{"compound": "oxygen vacancy near the a-HfO2/a-Al2O3 interface", "system": "1.9 Å into the amorphous Al2O3 from interface 1, at a site bonded to 3 Al", "method": "HSE06 hybrid DFT", "remark": "one site in one model; shallow levels aren't counted; a lower structure may be missing", "stable charge state q at EF = EV (amorphous HfO2) [e]": 2, "q(EF = E_CBM), a-HfO2 [e]": 0.00}
{"compound": "O interstitial near the amorphous HfO2/amorphous SiO2 interface", "system": "5.0 Å into the amorphous SiO2 from interface 1, bonded to 1 O + 1 Si at charge 0, bonded to 2 Si at charge -2", "method": "TASK", "remark": "one site in one model; shallow levels aren't counted", "stable charge state q at EF = EV (amorphous HfO2) [e]": 0.00, "q(EF = E_CBM), a-HfO2 [e]": -2}